Simulation summary

crystal, symmetry, system, method, remark, substitution energy [eV]
AgSnBi, F-43m, "Hg replacing Ag, site fraction 1/8", LAK, doubtful: it includes the strain energy of another functional's geometry, 0.62